Calculated properties

1. monoclinic ZrSnPtS4Se2 [Cm]: r²SCAN+rVV10 Sn–neighbour distance averaged over the 6 closest atoms 2.634 Å, Pt–neighbour distance averaged over the 6 closest atoms 2.449 Å